Relaxed structures from a DFT study of B on Mg's site next to Ti on Mg's site in MgO (Fm-3m)

They can include metastable forms, forms that only their symmetry keeps from distorting, and reference structures, such as a clean host or a free molecule. Many lattices were held, and may come from another functional. Learned potentials proposed many of the starting structures, and made any amorphous part.

A supercell with the defect (1 B, 78 Mg, 80 O and 1 Ti atoms, net moment 3 μB), relaxed in HSE06:
160
Lattice="4.2038 8.4076 -8.4076 8.4076 8.4076 4.2038 8.4076 -8.4076 4.2038" pbc="T T T"
O 6.339 6.293 -6.309
Mg 4.139 6.369 -6.302
Mg 6.364 8.397 -6.298
Mg 10.494 2.17 -4.291
O 8.374 2.13 -4.244
O 12.596 2.097 -4.204
Mg 4.19 4.217 -4.217
O 6.303 4.213 -4.201
Mg 8.393 4.224 -4.225
O 10.505 4.209 -4.198
O 4.204 6.305 -4.205
Mg 6.299 6.318 -4.218
O 8.419 6.305 -4.205
Mg 10.514 6.316 -4.213
O 12.609 6.297 -4.192
O 6.338 8.404 -4.187
Mg 8.418 8.405 -4.201
O 10.511 8.404 -4.201
Mg 12.607 8.407 -4.2
O 8.416 10.501 -4.207
Mg 10.513 10.501 -4.21
O 12.607 10.505 -4.196
O 10.509 12.582 -4.223
Mg 12.607 12.616 -4.188
O 12.591 14.736 -4.195
Mg 12.627 0.005 -4.12
B 10.103 0.385 -2.543
O 10.393 1.843 -2.287
O 8.626 0.092 -2.224
O 12.808 0.001 -2.1
Mg 12.627 2.016 -2.109
O 2.1 2.096 -2.094
Mg 4.194 2.11 -2.107
O 6.304 2.097 -2.116
O 14.748 2.116 -2.108
Mg 8.341 2.167 -2.132
O 4.207 4.202 -2.1
Mg 6.286 4.225 -2.108
O 8.419 4.208 -2.104
O 12.574 4.164 -2.102
Mg 14.716 4.186 -2.1
Mg 10.503 4.262 -2.103
O 6.308 6.303 -2.1
Mg 8.399 6.32 -2.105
O 10.508 6.315 -2.099
Mg 12.611 6.304 -2.1
O 14.709 6.296 -2.096
O 8.411 8.405 -2.094
Mg 10.507 8.409 -2.1
O 12.609 8.402 -2.096
Mg 14.697 8.404 -2.117
Mg 8.403 10.5 -2.102
O 10.509 10.49 -2.097
Mg 12.612 10.509 -2.104
O 14.711 10.506 -2.108
Mg 10.52 12.554 -2.094
O 12.63 12.588 -2.102
Mg 14.702 12.633 -2.106
Mg 10.518 -2.057 -0.065
Mg 12.575 -0.022 -0.059
Mg 16.74 8.417 -0.081
Mg 6.33 -2.094 -0.021
O 8.417 -2.085 -0.025
O 2.133 0.002 -0.017
Mg 4.214 -0.001 -0.01
O 6.351 0.004 -0.047
Mg 8.477 -0.012 0.01
Ti 10.507 2.046 -0.036
Mg 2.112 2.096 0.004
O 4.22 2.1 -0.009
Mg 6.305 2.101 0.001
O 8.374 2.102 -0.024
O 12.644 2.098 -0.009
Mg 14.725 2.085 -0.004
Mg 4.205 4.204 0
O 6.31 4.211 0.001
Mg 8.396 4.225 0.011
O 10.503 4.231 -0.014
Mg 12.62 4.201 -0.005
O 14.714 4.203 -0.005
Mg 16.823 4.19 0.001
Mg 6.301 6.309 -0.001
O 8.401 6.312 0.009
Mg 10.504 6.318 0.013
O 12.612 6.303 -0.001
Mg 14.718 6.294 0.001
O 16.815 6.316 -0.003
Mg 8.404 8.409 0.002
O 10.502 8.405 0.014
Mg 12.6 8.408 -0.004
O 14.708 8.41 0
Mg 10.508 10.506 0.01
O 12.61 10.504 0.001
Mg 14.694 10.531 -0.022
O 10.507 12.584 0.021
Mg 18.91 6.287 0.08
O 10.511 -0.027 0.185
O 18.803 8.488 0.185
O 4.216 -4.197 2.091
Mg 6.313 -4.183 2.077
O 8.4 -4.206 2.102
Mg 10.51 -4.197 2.096
Mg 4.216 -2.103 2.091
O 6.32 -2.099 2.09
Mg 8.428 -2.1 2.1
O 10.508 -2.125 2.131
Mg 12.598 -2.093 2.094
O 4.236 -0.002 2.089
Mg 6.324 0 2.094
O 8.396 0.001 2.123
O 12.629 -0.001 2.124
Mg 14.705 -0.001 2.092
Mg 4.217 2.104 2.099
O 6.313 2.097 2.092
Mg 8.419 2.101 2.113
Mg 12.608 2.091 2.102
O 14.713 2.1 2.102
O 4.213 4.206 2.101
Mg 6.309 4.205 2.113
O 8.406 4.209 2.102
Mg 10.508 4.201 2.11
O 12.618 4.21 2.093
Mg 14.726 4.201 2.096
O 16.8 4.173 2.097
O 18.917 6.106 2.099
O 6.302 6.337 2.137
Mg 8.397 6.317 2.127
O 10.504 6.309 2.107
Mg 12.61 6.304 2.1
O 14.754 6.339 2.088
Mg 16.902 6.286 2.088
O 8.373 8.413 2.143
Mg 10.503 8.407 2.118
O 12.613 8.408 2.092
Mg 14.666 8.414 2.084
Mg 10.52 -0.005 2.154
O 10.514 2.123 2.179
Mg 8.414 -4.21 4.207
O 10.508 -4.214 4.212
Mg 10.512 -2.115 4.209
O 12.616 -2.105 4.214
O 10.509 -0.008 4.224
Mg 12.613 0 4.198
O 14.716 0 4.205
Mg 10.507 2.114 4.217
O 12.619 2.108 4.21
Mg 14.715 2.108 4.19
O 16.812 2.092 4.212
O 10.51 4.221 4.207
Mg 12.614 4.212 4.195
O 14.722 4.211 4.195
Mg 16.832 4.203 4.195
Mg 10.509 6.314 4.218
O 12.633 6.312 4.188
Mg 12.617 -2.115 6.308
O 12.616 0.002 6.299
Mg 14.706 0.004 6.262
Mg 12.596 2.123 6.285
O 14.709 2.097 6.297
Mg 16.823 2.099 6.308

A supercell with the defect (1 B, 78 Mg, 80 O and 1 Ti atoms, net moment 1 μB), relaxed in HSE06:
160
Lattice="4.2038 8.4076 -8.4076 8.4076 8.4076 4.2038 8.4076 -8.4076 4.2038" pbc="T T T"
O 6.339 6.293 -6.31
Mg 4.139 6.369 -6.302
Mg 6.363 8.397 -6.299
Mg 10.494 2.171 -4.293
O 8.374 2.131 -4.245
O 12.596 2.098 -4.205
Mg 4.19 4.216 -4.217
O 6.303 4.213 -4.202
Mg 8.393 4.225 -4.226
O 10.505 4.209 -4.199
O 4.205 6.305 -4.205
Mg 6.299 6.318 -4.218
O 8.419 6.305 -4.205
Mg 10.514 6.316 -4.213
O 12.609 6.297 -4.192
O 6.339 8.403 -4.187
Mg 8.418 8.405 -4.201
O 10.511 8.404 -4.201
Mg 12.607 8.406 -4.2
O 8.416 10.501 -4.207
Mg 10.513 10.501 -4.21
O 12.607 10.505 -4.196
O 10.509 12.583 -4.223
Mg 12.606 12.616 -4.188
O 12.591 14.736 -4.196
Mg 12.627 0.006 -4.12
B 10.103 0.391 -2.542
O 10.393 1.848 -2.289
O 8.625 0.095 -2.224
O 12.807 0.001 -2.099
Mg 12.626 2.016 -2.109
O 2.1 2.096 -2.094
Mg 4.194 2.11 -2.107
O 6.304 2.097 -2.116
O 14.748 2.116 -2.108
Mg 8.339 2.168 -2.132
O 4.207 4.202 -2.1
Mg 6.286 4.225 -2.108
O 8.419 4.208 -2.104
O 12.574 4.163 -2.102
Mg 14.716 4.186 -2.1
Mg 10.503 4.261 -2.104
O 6.308 6.303 -2.1
Mg 8.399 6.32 -2.105
O 10.508 6.315 -2.099
Mg 12.611 6.304 -2.1
O 14.709 6.296 -2.096
O 8.411 8.405 -2.094
Mg 10.506 8.409 -2.1
O 12.609 8.402 -2.096
Mg 14.697 8.404 -2.117
Mg 8.403 10.5 -2.103
O 10.509 10.49 -2.097
Mg 12.612 10.509 -2.104
O 14.711 10.506 -2.108
Mg 10.52 12.555 -2.094
O 12.63 12.588 -2.102
Mg 14.701 12.633 -2.107
Mg 10.518 -2.057 -0.065
Mg 12.575 -0.023 -0.059
Mg 16.74 8.417 -0.08
Mg 6.33 -2.093 -0.021
O 8.417 -2.086 -0.025
O 2.133 0.001 -0.017
Mg 4.214 -0.001 -0.01
O 6.351 0.004 -0.047
Mg 8.477 -0.013 0.011
Ti 10.506 2.044 -0.035
Mg 2.112 2.096 0.004
O 4.22 2.1 -0.009
Mg 6.304 2.101 0.001
O 8.373 2.102 -0.024
O 12.644 2.097 -0.01
Mg 14.725 2.085 -0.005
Mg 4.205 4.204 0
O 6.31 4.211 0.001
Mg 8.396 4.224 0.012
O 10.503 4.229 -0.016
Mg 12.62 4.2 -0.005
O 14.714 4.203 -0.005
Mg 16.823 4.191 0.001
Mg 6.301 6.309 -0.001
O 8.401 6.312 0.009
Mg 10.504 6.317 0.012
O 12.612 6.303 -0.001
Mg 14.718 6.294 0.001
O 16.815 6.316 -0.003
Mg 8.404 8.409 0.002
O 10.502 8.405 0.013
Mg 12.601 8.408 -0.004
O 14.708 8.41 -0.001
Mg 10.508 10.506 0.009
O 12.61 10.504 0.001
Mg 14.694 10.531 -0.023
O 10.507 12.584 0.021
Mg 18.91 6.288 0.081
O 10.512 -0.029 0.189
O 18.804 8.49 0.186
Mg 6.312 -4.183 2.076
O 8.4 -4.206 2.102
Mg 10.51 -4.198 2.096
Mg 4.216 -2.103 2.09
O 6.319 -2.098 2.09
Mg 8.428 -2.1 2.1
O 10.509 -2.125 2.132
Mg 12.599 -2.093 2.094
O 4.236 -0.002 2.088
Mg 6.324 0 2.094
O 8.396 0.001 2.123
O 12.629 -0.001 2.124
Mg 14.706 -0.001 2.092
Mg 4.217 2.104 2.099
O 6.313 2.097 2.092
Mg 8.418 2.101 2.113
Mg 12.608 2.091 2.102
O 14.713 2.1 2.102
O 4.213 4.206 2.101
Mg 6.309 4.205 2.113
O 8.406 4.209 2.102
Mg 10.507 4.201 2.109
O 12.618 4.21 2.092
Mg 14.726 4.201 2.096
O 16.8 4.173 2.097
O 18.917 6.107 2.1
O 6.302 6.337 2.138
Mg 8.397 6.317 2.127
O 10.504 6.309 2.106
Mg 12.61 6.304 2.099
O 14.754 6.339 2.087
Mg 16.902 6.286 2.088
O 8.373 8.413 2.143
Mg 10.503 8.407 2.118
O 12.613 8.407 2.092
Mg 14.667 8.415 2.084
Mg 10.52 -0.006 2.156
O 10.514 2.122 2.179
Mg 8.414 -4.21 4.206
O 10.508 -4.214 4.212
Mg 10.511 -2.116 4.209
O 12.617 -2.105 4.214
O 10.509 -0.008 4.224
Mg 12.613 0 4.199
O 14.716 0 4.205
Mg 10.506 2.114 4.217
O 12.619 2.108 4.21
Mg 14.715 2.108 4.19
O 16.812 2.092 4.211
O 10.51 4.221 4.207
Mg 12.614 4.212 4.195
O 14.722 4.211 4.194
Mg 16.832 4.203 4.195
Mg 10.509 6.314 4.217
O 12.633 6.312 4.188
Mg 12.616 -2.115 6.308
O 12.616 0.002 6.299
Mg 14.706 0.004 6.261
Mg 12.595 2.123 6.284
O 14.709 2.097 6.296
Mg 16.823 2.099 6.307
O 12.623 4.211 6.294
